Formula; Space group; System; Theory; Remark; Result
TiPtCuAu; I-4m2, tetragonal; -; DFT-r2SCAN; -; volume 14.9 Å³/atom
YSe2; Immm, orthorhombic; -; DFT-r2SCAN; -; volume 24.7 Å³/atom
NdCo2In; Pmma; -; DFT-PBEsol; doubtful: the run may have ended in a false, metastable or unconverged electronic or spin state; formation energy -0.19 eV/atom
Zr2CN; P4/mmm; 1 + 1 superlattice; DFT-HSE06; -; density of states within about 0.4 eV of the Fermi level 0.197 states/eV per atom
HfZrNi2Au2Si4; P-4m2, tetragonal; 1/1 superlattice; rSCAN; -; density of states within about 0.4 eV of the Fermi level 0.345 states/eV per atom
PdPtSi; P4/nmm, tetragonal; 1/1 superlattice; DFT-PBEsol; -; formation energy -0.72 eV/atom
Co2NiCuIn4; Pmm2; -; DFT-HSE06; -; calculated band gap 0.00 eV
Nb4C3; R-3m; -; DFT-r2SCAN; -; formation energy -0.70 eV/atom